First-principles data

Calculations on the reaction O-H* + Hf(MeCp)2Me(OMe) → O-Hf(MeCp)2Me* + MeOH (Hf(MeCp)2Me(OMe) = methoxo(methyl)bis(methylcyclopentadienyl)hafnium) at a full inhibitor layer of butylphosphonic acid (bound by BuPO3H2 + OH* → PC4H10O3* + H2O; 3.4 per nm²), less one molecule per cell, on amorphous SiO2 with 4.1 OH per nm² (1.45 nm² cell, gas at 10 Pa) with transition-state theory on r2SCAN+rVV10 (remark: not checked against measurements; a spectator ligand has slipped on or left its metal; from a constrained structure, not a true saddle; one patch of a glass that a learned potential made; the slab has a lower form; with estimated vibrations) yield a log10 A (s⁻¹), reaction from the adsorbed state, 250 °C of 10.1 and a log10[k(250 °C)/s⁻¹] for the adsorbed precursor state reacting of -3.6.
With transition-state theory on r2SCAN+rVV10, we obtain for the reaction Hf(NEtMe)4 → Hf(NEtMe)3* + NEtMe* (Hf(NEtMe)4 = tetrakis(ethylmethylamido)hafnium) at a full inhibitor layer of ethanol (bound by EtOH → C2H5O* + ½ H2; 5.7 per nm²) on clean (0001) facet of Ru (1.57 nm² slab cell, gas phase at 10 Pa) (remark: not checked against measurements; an unconfirmed saddle; the inhibitors move aside, over an unknown barrier; with estimated vibrations) a log10 A (s⁻¹), reaction from the adsorbed state, 250 °C of 9.7 and a log10[k(250 °C)/s⁻¹] for the adsorbed precursor state reacting of -9.7.